Within HSEsol, the (11-20) facet of PdVS2 in #187 (4.6 Å thin film) is found to have a workfunction of 4.91 eV.
Co5NiAl2 in Amm2 was studied in PBEsol, where its density of states within about 0.4 eV of the Fermi energy equals 1.225 states/eV per atom, its spin polarization near E_F equals -60.35 % and its max. atomic spin moment m_s equals 1.281 μ_B.
Within r2SCAN+SOC, a neutral Ta vacancy defect in AlTa4Ge in #97 (24-atom supercell) is found to have a density of states within about 0.4 eV of the Fermi energy of 0.535 states/eV per atom.
The (001) surface of V11Ir in Immm (12.5 Å film) was studied in r2SCAN+SOC, where its density of states within about 0.2 eV of the Fermi energy equals 1.160 states/eV per atom.
Within HLE17, the (11-20) surface of CsKCd2P2 in P-3m1 (8.8 Å film) is found to have a valence band maximum below the vacuum level of 4.25 eV.
Within PBEsol, the (110) surface of Y5Pd4In in P4/mmm (9.9 Å film) is found to have a workfunction of 3.29 eV.
Within HSE06, the (100) facet of BiMgBaH in #129 (9.4 Å thin film) is found to have a calculated minimum vertical band gap of 1.621 eV.
A neutral Bi vacancy defect (next to 2 Bi, 1 Sb and 3 Sn) in Sn3SbBi3 in #2 (28-atom cell, chemical potentials of the pure elements) was studied in PBEsol, where its formation energy E_f equals 0.85 eV.